Computed values

Within DFT-PBEsol, Mn2OS [P21/m] (-1.6% biaxial strain in the (100) plane) is found to have a magnetization M of 0.00 μ_B/atom.

Fe5Pt3Ni2 [P4/mmm] was studied in revPBE, where its magnetization M equals 1.65 μ_B/atom.

Within PBE+U, Rb2Co4O7 [C2/m] is found to have a magnetization M of 0.00 μ_B/atom.

Co2FeZn [P4/mmm] was studied in DFT-PBE, where its magnetization M equals 1.26 μ_B/atom.

VSnTe4 [P2/m] was studied in LDA (VWN), where its magnetization M equals 0.00 μ_B/atom.

Within DFT-PBEsol, Co2PdNi [P21/m] is found to have a magnetization M of 1.10 μ_B/atom.

VMoBr6 [P-31m] was studied in r2SCAN+rVV10, where its magnetization M equals 0.62 μ_B/atom.

Within AM05, Co6GeSi5 [Pmm2] is found to have a magnetization M of 0.13 μ_B/atom.

Fe4AsP [P4mm] (-2.4% biaxial strain in the (001) plane) was studied in revPBE, where its magnetization M equals 0.00 μ_B/atom.

Within DFT-PBEsol, MnFeAlAs [P21] (+2% uniaxial strain along [100], other dimensions held) is found to have a magnetization M of 0.79 μ_B/atom.

MnFeOS [R3m] was studied in PBE+U, where its magnetization M equals 2.17 μ_B/atom.

Na2Cr2SnO6 [C2/m] was studied in PBE+U, where its magnetization M equals 0.55 μ_B/atom.